Simulation summary

The Mg_Si-C_N complex in beta-Si3N4 (charge 0, spin 1/2, on the N site with 3 Si at a mean 1.73 Å, about C1 symmetry, nucleus: Si with 4 N at 1.71 to 1.89 Å, 2.68 Å from the atom with the most spin) was studied in HSE (remark: the isotropic part lacks core polarization), where its principal ²⁹Si hyperfine value (smallest in size) equals -16.0 MHz, its principal ²⁹Si hyperfine value (middle in size) equals -16.3 MHz and its principal ²⁹Si hyperfine value (largest in size) equals -22.4 MHz.
Within HSE, interstitial Rh in 4H-SiC (space group P63mc) (4H polytype, charge 0, spin 1/2, about C1 symmetry, nucleus: Si with 4 C at 1.85 to 2.03 Å and 1 Rh at 2.26 Å, 1.97 Å from the atom with the most spin) (remark: the isotropic part lacks core polarization) is found to have a principal ²⁹Si hyperfine value (smallest in size) of 19.8 MHz, a principal ²⁹Si hyperfine value (middle in size) of 20.7 MHz and a principal ²⁹Si hyperfine value (largest in size) of 21.9 MHz.